LAK run on Hf5Nb3C8 (P4/mmm), +1.5% biaxial strain in the (100) plane finished: calculated band gap = 0.00 eV
GW (G0W0@PBE) run on ordered Hf0.5Zr0.5S2 (#164), 4 GPa finished: calculated band gap = 1.06 eV
rev-vdW-DF2 run on Ge4S2SeTe (Pm), +2% uniaxial strain along [100] finished: calculated band gap = 0.70 eV
HSEsol run on ordered W0.25Mo0.75Te2 (#44), 3 GPa finished: calculated band gap = 0.98 eV
GW (G0W0@PBE) run on 1T-HfSe2 (P-3m1), +1.6% biaxial strain in the (0001) plane, other dimensions held finished: calculated band gap = 1.10 eV; vs expt.: unstrained HfSe2 (P-3m1): band gap 1.13 eV
GLLB-SC run on cubic SrTiO3 (Pm-3m), -1% biaxial strain in the (110) plane finished: calculated band gap = 3.84 eV; vs expt.: unstrained SrTiO3 (perovskite, Pm-3m): band gap 3.25 eV (indirect)
DFT (PBE) run on L12 ScIr3 (#221) finished: calculated band gap = 0.00 eV
DFT (r2SCAN) run on PbPtSe4, 2D slab, with the lattice vectors of SnPtSe4 (remark: doubtful: the gap is so narrow that the bands may be crossed or inverted) finished: calculated band gap = 0.14 eV